{"formula": "tetragonal GaNiSe₂", "sg": "P-4m2", "xc": "PBEsol+DMFT", "calculated bandgap energy [eV]": 0.36}
{"formula": "tetragonal Ga₃CuAs₂Se₂", "sg": "P-4m2", "xc": "DFT-PBEsol", "cell volume per atom [Å3/atom]": 22.1}
{"formula": "trigonal RuCs₂F₆", "sg": "P-3m1", "xc": "CHGNet 0.3.0 (machine-learned potential)", "isotropic shear modulus μ (Hill approximation) [GPa]": 7.07, "VRH Young's modulus [GPa]": 18.65, "single-crystal elastic constant C11 [GPa]": 29.99, "single-crystal elastic constant C12 [GPa]": 13.99, "single-crystal elastic constant C13 [GPa]": 10.59, "single-crystal elastic constant C33 [GPa]": 25.74}
{"formula": "rhombohedral Ga₃Ra₂BaSi₃H₃", "sg": "R3", "xc": "PET-MAD-S 1.6 (machine-learned potential)", "cell volume per atom [Å3/atom]": 22.2}
{"formula": "Sn2CdS3", "sg": "Cmmm", "case": "Cmmm order", "xc": "MACE-MPA-0 (machine-learned potential)", "cell volume per atom [Å3/atom]": 23.7}
{"formula": "tetragonal CuMgBa", "sg": "P4/nmm", "xc": "DFT (r2SCAN)", "bulk modulus [GPa]": 15}
{"formula": "monoclinic CoPd₂NbSi₄", "sg": "Pm", "case": "keeping the ZrPd₂CoSi₄ lattice", "xc": "DFT (LDA)", "calculated bandgap energy [eV]": 0.00}
{"formula": "rhombohedral Sn₇Ge₆Si", "sg": "R3m", "xc": "PET-MAD-S 1.6 (machine-learned potential)", "remark": "without LO-TO splitting", "maximum zone-center phonon frequency (no LO-TO splitting) [1/cm]": 361}
{"formula": "rhombohedral C₃H₁₂GaN", "sg": "R3m", "case": "pressure: 2 GPa", "xc": "r2SCAN+D4", "calculated bandgap energy [eV]": 5.93}
{"formula": "rhombohedral LaLiSe₂", "sg": "R-3m", "xc": "MACE-MPA-0+D3(BJ) (machine-learned potential)", "lowest ω_opt(Γ) (< 0 if imaginary) [1/cm]": 120.2}
{"formula": "tetragonal MnCs₂Cl₅Br", "sg": "I4mm", "case": "all spins aligned parallel", "xc": "hybrid DFT (HSE06)", "maximum local spin moment [Bohr magnetons]": 3.289}
{"formula": "rhombohedral CsICl₆", "sg": "R-3", "case": "(0001)-plane biaxial strain: -1.5%", "xc": "PET-MAD-S 1.6 (machine-learned potential)", "energy relative to the unstrained structure [meV/atom]": 0.885, "average in-plane normal stress (+ tensile, − compressive) [GPa]": -0.316}
{"formula": "monoclinic GaCoPt", "sg": "C2/m", "xc": "DFT-PBEsol", "formation energy [eV/atom]": -0.34}
{"formula": "tetragonal Pd₂Ta₅", "sg": "I4/mmm", "case": "under uniaxial strain of +3.6% in the [100] direction", "xc": "PET-MAD-S 1.6 (machine-learned potential)", "energy relative to the unstrained structure [meV/atom]": 2.748, "longitudinal stress in uniaxial tension (+) or compression (−) [GPa]": 1.361}
{"formula": "tetragonal In₅AsSb₄", "sg": "I-4", "xc": "SevenNet-0+D3(BJ) (machine-learned potential)", "formation energy [eV/atom]": -0.06}
{"formula": "rhombohedral CuCoW₂Nb₄", "sg": "R-3m", "xc": "hybrid DFT (HSE06)", "formation energy [eV/atom]": 0.04}
{"formula": "CaYPd4Si2P2", "sg": "P4mm", "case": "+1% uniaxial strain along [110]", "xc": "DFT (r2SCAN)", "cell parameter a [angstrom]": 4.118, "c-axis lattice parameter [angstrom]": 9.940, "density [g/cm³]": 6.627, "⟨dNN⟩ [angstrom]": 2.483, "shortest bond length from Ca to its first coordination sphere [angstrom]": 3.072, "longest Ca–X distance (X = first-shell neighbor) [angstrom]": 3.254}
{"formula": "tetragonal AlCd₂NaTe₄", "sg": "I-42m", "xc": "MACE-MPA-0+D3(BJ) (machine-learned potential)", "remark": "doubtful: it relaxed to a cell whose proportions differ from the given one's by over 8%", "single-crystal elastic constant C44 [GPa]": 13.27, "ν_VRH": 0.372, "vL (polycrystal) [km s⁻¹]": 2.510, "shear sound speed (polycrystalline) [km s⁻¹]": 1.134, "Debye characteristic temperature from elastic data [K]": 117.7}
{"formula": "orthorhombic ScSe₃", "sg": "Cmcm", "case": "[010] axis strained by +2.4%, remaining dimensions unchanged", "xc": "SOGGA", "near-Fermi-level density of states (DOS, window half-width ≈ 0.2 eV) [states/eV per atom]": 0.191}
{"formula": "orthorhombic HfSrBaS₄", "sg": "Cmmm", "case": "(001)-plane biaxial strain: +0.5%", "xc": "vdW-DF3-opt2", "calculated bandgap energy [eV]": 0.72}
{"formula": "Ba8InN4", "sg": "R-3m", "xc": "SCAN", "remark": "doubtful: the average over energy may be far from the value at the Fermi level itself, and can even change the other way", "near-Fermi-level density of states (DOS, window half-width ≈ 0.4 eV) [states/eV per atom]": 0.508}
{"formula": "CoSnBi", "sg": "R-3m", "xc": "r2SCAN+rVV10", "remark": "doubtful: it includes the strain energy of another functional's geometry", "formation energy [eV/atom]": 0.18}
{"formula": "orthorhombic RuCr₃Nb₂Mn₂", "sg": "Pmmm", "xc": "DFT (LDA)", "remark": "doubtful", "near-Fermi-level density of states (DOS, window half-width ≈ 0.2 eV) [states/eV per atom]": 0.771, "spin polarization near EF [%]": 39.30, "maximum local spin moment [Bohr magnetons]": 2.600}
{"formula": "HfZnPd6", "sg": "P4/mmm", "xc": "DFT-PBEsol", "formation energy [eV/atom]": -0.61}